Computed values

At the r2SCAN level, Ca4MgTa3N8 [R-3m] shows an average volume per atom of 12.1 Å3/atom. According to r2SCAN, DyRhSn [P-62m, No. 189] has an average volume per atom of 20.8 Å3/atom. According to r2SCAN, HfZrPt4Al2 [P-6m2, No. 187] has an average volume per atom of 17.0 Å3/atom. At the r2SCAN level, Li2CeCoH8 [P-3m1, No. 164] shows an average volume per atom of 8.4 Å3/atom. According to r²SCAN+rVV10, K3Ce2InS6 [C2/m, No. 12] has an average volume per atom of 26.6 Å3/atom. At the r²SCAN+rVV10 level, La6P2TeSe3 [C2/m, No. 12] shows an average volume per atom of 28.9 Å3/atom. At the r²SCAN+rVV10 level, Ba2TeS [R3m, No. 160] shows an average volume per atom of 37.6 Å3/atom. According to r2SCAN, Mg3In2Ga2 [P-1] has an average volume per atom of 21.6 Å3/atom. According to r2SCAN, Ce8FeS17 [C2/m] has an average volume per atom of 22.7 Å3/atom. At the r2SCAN level, TaNiZn [Pmma] shows an average volume per atom of 13.9 Å3/atom. At the r2SCAN level, Cr5As [C2/m, No. 12] shows an average volume per atom of 14.1 Å3/atom. At the r2SCAN level, Co2IrPd [R-3m, No. 166] shows an average volume per atom of 13.0 Å3/atom. At the r2SCAN level, Cr6GaGe [Pm-3, No. 200] shows an average volume per atom of 13.1 Å3/atom. According to r2SCAN, Rb2Ba2UO6 [C2/m, No. 12] has an average volume per atom of 22.3 Å3/atom. According to r2SCAN, Li3PuS4 [P2/c, No. 13] has an average volume per atom of 18.9 Å3/atom. At the r2SCAN level, PdAg2Au8 [C2/m, No. 12] shows an average volume per atom of 17.2 Å3/atom.